Simulation summary

* MgZn4O5 (R3m): MACE-MPA-0 (machine-learned potential) GH 43.23 GPa, polycrystalline Young's modulus (Hill) 116.5 GPa, elastic stiffness constant C11 202.6 GPa, elastic stiffness constant C12 97.63 GPa, elastic stiffness constant C13 81.87 GPa, elastic stiffness constant C33 214.8 GPa
* orthorhombic Fe₉Pd₂Pt (Cmmm), [100]–[010] shear strain: +5.4%: LDA magnetization M 1.89 μB/atom
* trigonal GeMg₄O₈Sn (P3m1): SevenNet-0 (machine-learned potential) GH 35.97 GPa, polycrystalline Young's modulus (Hill) 96.36 GPa, elastic stiffness constant C11 135.0 GPa, elastic stiffness constant C12 74.65 GPa, elastic stiffness constant C13 56.63 GPa, elastic stiffness constant C33 287.3 GPa
* monoclinic GeN₂OSi (P2₁): PBEsol average volume per atom 12.9 Å³/atom
* Cl₂Hg, 2D slab: r²SCAN ionization potential 8.01 eV
* trigonal CdHgTe₃Zn (P3m1): Stillinger-Weber (force field) elastic stiffness constant C44 15.19 GPa, Voigt-Reuss-Hill Poisson ratio ν_VRH 0.327, vL (polycrystal) 3.274 km s⁻¹, vt (polycrystal) 1.659 km s⁻¹, Debye temperature from elastic constants 174.6 K
* trigonal Al₁₀NbTi (P312): PET-OMat-S (machine-learned potential) average volume per atom 16.3 Å³/atom
* hexagonal TeZn (P6₃mc), under biaxial strain of +0.5% in the (0001) plane: PBE (remark: doubtful) relative permittivity εr (electronic contribution, averaged over directions) 8.793; vs measured: unstrained TeZn (F-43m): electronic permittivity = 7.3 (optical dielectric constant)
* monoclinic AlBr₂Cl₂Cu (Cm), -1% [010] uniaxial strain: LDA average volume per atom 21.9 Å³/atom
* tetragonal K₂NbO₆V (P4/mmm): r²SCAN largest atomic spin magnetic moment 0.000 μ_B
* tetragonal BaO₆SrTi₂ (P4mm), under biaxial strain of +1.5% in the (001) plane: optB88-vdW (remark: doubtful: the cell isn't fully relaxed) effective mass of electrons 0.62 m₀
* cubic O₃PbTi (Pm3̄m), with the lattice vectors of PbZrO₃: SCAN calculated minimum vertical band gap 2.056 eV
* cubic HfRh₃ (Pm3̄m): r2SCAN+rVV10 elastic stiffness constant C44 168.1 GPa, Voigt-Reuss-Hill Poisson ratio ν_VRH 0.275, vL (polycrystal) 5.593 km s⁻¹, vt (polycrystal) 3.115 km s⁻¹, Debye temperature from elastic constants 419.8 K; vs measured: Debye temperature = 400 K (calorimetric, annealed 3 h at 1700 C)
* KAgH2O2 (Pm): PBE formation energy per atom -0.89 eV/atom
* orthorhombic C₂Li₃Sn (Imm2), at 2 gigapascals: PBE longest Li bond length in the first coordination shell 2.294 Å, ΔV/V0 -7.103 %
* orthorhombic HfSi₂Ti (Pmmm): r²SCAN formation energy per atom -0.46 eV/atom
* hexagonal CuLu₃S₃Te₂ (P6̄2m), under biaxial strain of -3% in the (101̄0) plane: r2SCAN+D4 calculated minimum vertical band gap 1.726 eV
* hexagonal AuCuSe₄V₂ (P6̄m2), at 10 gigapascals: PBE ΔV/V0 -11.12 %
* MnFePtCo9 (P3m1): optB88-vdW magnetization M 1.68 μB/atom
* tetragonal Co₂Ni₂PdPt₃ (P4mm): PBE mean density of states in a window of roughly ±0.2 eV centred on EF 1.238 states/eV per atom, spin polarization P close to the Fermi level -61.50 %, largest atomic spin magnetic moment 1.945 μ_B
* tetragonal Au₂Mn (I4/mmm): PBE average volume per atom 16.9 Å³/atom
* GeSi3 (R3m), +1% biaxial strain in the (0001) plane: r²SCAN average volume per atom 21.1 Å³/atom
* Cd4Se3S (P-43m), +1% biaxial strain in the (001) plane: LDA calculated minimum vertical band gap 0.253 eV
* orthorhombic MoO₉Te₂ (Cmmm), with the lattice vectors of W₂MoO₉: PBEsol mean nearest-neighbour (NN) spacing 1.907 Å, mean bond length between the Te site and its 6 nearest neighbours 1.928 Å
* Ge4SiC3 (P3m1): rev-vdW-DF2 mean density of states in a window of roughly ±0.2 eV centred on EF 0.223 states/eV per atom
* rhombohedral Na₂NbO₆Ta (R3̄): PBEsol (remark: doubtful: the cell is unstable against strain in DFT) elastic stiffness constant C11 253.3 GPa, elastic stiffness constant C12 81.46 GPa, elastic stiffness constant C13 85.13 GPa, elastic stiffness constant C33 254.5 GPa, elastic stiffness constant C44 -17.29 GPa
* rhombohedral CPbSnTe (R3m), +1% [112̄0] uniaxial strain: rev-vdW-DF2 (remark: doubtful) energy relative to the unstrained structure 0.167 meV atom⁻¹
* ScGaO3 (C2/m): PBE effective mass of electrons 0.43 m₀
* tetragonal N₂WZr (P4/mmm): PBE crystal density 11.30 g/cm^3, mean nearest-neighbour (NN) spacing 2.232 Å, lattice constant a 3.159 Å, lattice constant c 4.464 Å, mean bond length between the Zr site and its 6 nearest neighbours 2.233 Å
* rhombohedral As₂Ga₄InN₃ (R3m): LDA formation energy per atom -0.32 eV/atom
* orthorhombic N₈Sn₆Sr (Imm2): PBE effective mass of electrons 0.47 m₀
* BiTaTe4 (Pmn21), +1.6% biaxial strain in the (001) plane: PBE+D3(BJ) energy relative to the unstrained structure 2.630 meV atom⁻¹, average in-plane normal stress (+ tensile, − compressive) 0.965 GPa